Within r²SCAN, the calcium copper silicide CaCu2Si2 [No. 139] (spin-orbit: if heavy) is found to have a ρph(300 K) along the best-conducting direction (r2SCAN, SOC-corrected where applicable) of 6.86 micro-ohm cm, a r2SCAN electrical resistivity anisotropy ratio (max/min, including any SOC correction) of 1.41, a ρph(77 K) from Ziman's formula (r2SCAN, with any SOC correction) of 1.03 micro-ohm cm, a relative increase in electron-phonon resistivity with temperature at room temperature in r²SCAN (spin-orbit correction included, if any) of 0.393 % per K, a Drude momentum relaxation time of electrons at room temperature in r2SCAN, with any spin-orbit coupling correction included of 16.2 fs and a bare plasma frequency from the r2SCAN functional, after any correction for spin-orbit effects of 5.95 eV.